| Compound | Space group | Case | Functional | Remark | Result |
|---|---|---|---|---|---|
| amorphous Al2O3 on amorphous SiO2 | - | O atom (bonded to 1 Si at 1.65 Å and 2 Al at 1.89 to 1.93 Å; 0.8 Å into the amorphous SiO2 from the interface) in a stack | PBEsol ΔSCF on HSE06 geometries | atoms' shifts narrowly missed their lab check; one small model of the interface; includes this model's interface dipole | core-level O 1s binding-energy shift (relative to the mean line inside the amorphous Al2O3) 0.40 eV; initial-state part of the O 1s shift (relative to the mean line inside the amorphous Al2O3) 0.22 eV; final-state (screening) part of the O 1s shift (relative to the mean line inside the amorphous Al2O3) 0.18 eV |
| α-cristobalite SiO2(101) with 4.9 single silanols per nm² | - | band of the Zr-Cl stretch of Cl bonded to Zr (mixed with the skeletal bend at Hf bonded to five O; one mode per cell) at the reacting site after the step Hf-O-H* + ZrCl4 → Hf-O-ZrCl3* + HCl (earlier: HfCl4 binds at O-H and loses Cl as HCl, then H2O replaces the grafted group's Cl with OH, releasing HCl (three times)), 1.6 nm² cell | rev-vdW-DF2 | not checked against measurements; the product may have lower forms; less sure, as it couples to atoms that were held | infrared intensity (per cell, field normal to the surface) 0.2 km/mol |
| reaction CH3CH2C(O)CHCHCCH* + O* → CH3CHC(O)CHCHCCH* + OH* on the Mo(110) surface | - | - | rev-vdW-DF2 | this method missed its lab check; the barrier may be too low, as DFT didn't follow the whole path | activation barrier from the separately adsorbed reactants 1.61 eV |
| zinc-blende GaAs | F-43m | F on As's site, charge +1, spin 1/2, about Cs symmetry, nucleus: Ga with 4 As at 2.45 to 2.47 Å, 4.06 Å from the atom with the most spin | HSE | this charge is never the stable one; the isotropic part lacks core polarization | principal ⁶⁹Ga hyperfine value (smallest in size) 97.0 MHz; principal ⁶⁹Ga hyperfine value (middle in size) 98.7 MHz; principal ⁶⁹Ga hyperfine value (largest in size) 113 MHz |
| a-TiO2 with an OH site density of 4.1 sites/nm² | - | reaction O-H* + MoO2Cl2 → O-MoO2Cl* + HCl at a full inhibitor layer of 3-hexyne (bound by hexyne + H* → C6H11*; 2.7 per nm²), slab cell with a surface area of 1.46 nm² | HSE06-D3(BJ)//r²SCAN+rVV10 | not checked against measurements; one patch of a glass that a learned potential made; the separated products may be too high | reaction energy (from the separated reactants to the separated products) -0.21 eV |
| Pca2₁ Hf0.5Zr0.5O2 with 3.12% Sr on cation sites, compensated by vacancies on 1.56% of O sites | - | (001) thin film under +1% epitaxial strain, equal biaxial, one Zr16Hf15SrO63 SQS supercell, single-domain, Cartesian 1 along the longest lattice vector of the polar cell, 3 along +P with fluorite as the zero of polarization | r²SCAN+rVV10 | not checked against measurements | elastic constant C11 326 GPa; elastic constant C22 368 GPa; elastic constant C33 358 GPa; elastic constant C23 114 GPa; elastic constant C13 96 GPa; elastic constant C12 116 GPa |
| unsupported 6-cation-layer HfO2 (101) slab cleaved from the tetragonal P42/nmc phase | - | indexing cell: 3.6 × 3.6 × 5.2 Å, surfaces: bare, defects per 45 Å² cell: 2 La_Hf and 1 V_O, dopant position: outermost cation layer | one-shot HSE06 on r²SCAN+rVV10 orbitals and geometries | not checked against measurements; the doped film is only metastable; the k-mesh can miss a band edge | ionisation energy (face near the dopants) 7.39 eV; ionisation energy (far face) 7.91 eV; electron affinity (face near the dopants) 1.62 eV; electron affinity (far face) 2.14 eV; calculated band gap (counting any surface states) 5.77 eV |
| otherwise clean 2×1-reconstructed Si(001) under an in-plane strain of −3.0% | - | reaction SiH3* → SiH2* + H* (decomposition of an adsorbed fragment; the group's H moves to a surface Si atom that is three or more bonds from its site, and its Si atom bonds to a surface Si atom that is two bonds from its site) at the two atoms of one dimer (Si-SiH3 and Si-H), lateral cell area of 2.22 nm² | rev-vdW-DF2//r²SCAN+rVV10 | not checked against measurements | reaction energy (to the product, at the best site found) -0.81 eV |
| Fe (single atom) / free-standing pristine 1L 1T-PtSe2 | - | - | r²SCAN+rVV10 | this method missed its lab check | binding energy (at its deepest site, against the free atom, positive if bound) 3.12 eV; energy relative to bulk Fe (at its deepest site) 1.76 eV |
| adsorbed C2H2 on Ru(0001) | - | - | r²SCAN+rVV10//rev-vdW-DF2 | the same calculation in rev-vdW-DF2 missed its lab check | adsorption energy (negative if bound) -3.50 eV; formation energy (against CH4(g) and H2(g)) 1.41 eV |
| gas-phase reaction [TaH5]2 → 2 TaH5 | - | - | a collision-limit estimate on CCSD(T)//PBE0-D3(BJ) | not checked against measurements | log10 of an upper bound on the high-pressure rate constant in s⁻¹ (200 °C) -15.6; log10 of an upper bound on the high-pressure rate constant in s⁻¹ (300 °C) -9.7; log10 of an upper bound on the high-pressure rate constant in s⁻¹ (400 °C) -5.5 |
| H-covered Si0.5Ge0.5(001) 2×1 surface, epitaxially strained by −2.0% to match Si | - | reaction Si2H6(g) + H* → SiH3* + SiH4(g) (exchange with a surface group; the molecule's Si atom gives one of its own H atoms to the leaving group, and takes the surface's) at a surface Si atom, lateral cell area of 2.36 nm² | transition-state theory on r²SCAN+rVV10 | not checked against measurements; one random arrangement of the alloy | log10 of the rate of crossing the barrier in s⁻¹ (from the gas at 1 Torr, per free site, 400 °C) -9.3; log10 of the rate of crossing the barrier in s⁻¹ (from the gas at 1 Torr, per free site, 600 °C) -6.5; log10 of the rate of crossing the barrier in s⁻¹ (from the gas at 1 Torr, per free site, 800 °C) -4.7; log10 of the rate of crossing the barrier in s⁻¹ (from the gas at 1 Torr, per free site, 1000 °C) -3.5; log10 of the rate constant of crossing the barrier in s⁻¹ (from the adsorbed state, 400 °C) -1.0; log10 of the rate constant of crossing the barrier in s⁻¹ (from the adsorbed state, 600 °C) 2.1 |